DFT results

crystal, space group, functional, atomic volume [Å³ per atom]
VCr6, "C2/m, No. 12", DFT-PBEsol, 11.4